formula, symmetry, case, functional, average volume per atom [Å^3/atom]
InAl4N5, #44, -, LDA, 11.0
RbKAuSb, #40, -, PBEsol, 34.7
Ta8AlGaGe2, #89, (001) plane strained biaxially by +1.2%, HSE06, 17.0
NbVTa2, #225, -, HSE06, 16.8
MgHf2In, Fm-3m, -, r2SCAN, 21.0
Sc2NbZn, #123, -, PBEsol, 18.8
WPt2, #71, (001) plane strained biaxially by +1%, HSE06, 15.2
Ba3PtO4, I4/mmm, -0.5% biaxial strain in the (001) plane, PBEsol, 17.5
Cu2GeSTeSe, #4, -, PET-MAD-S 1.6 (machine-learned potential), 22.1
Pt2CuAs, #225, -, SCAN, 14.3
HfV2Al3In, #42, -, PET-OMat-S (machine-learned potential), 16.8
TiRu2Sb, P4/mmm, -, MS2, 15.3
Ba4PBiO, #107, -, SevenNet-l3i5 (machine-learned potential), 36.5
SrCaAuSb, #216, -, r2SCAN, 28.6
PdSnSeS2, #12, -, r²SCAN+rVV10, 24.4
TaAs, #109, +1.5% axial strain in the [001] direction, HISS, 17.1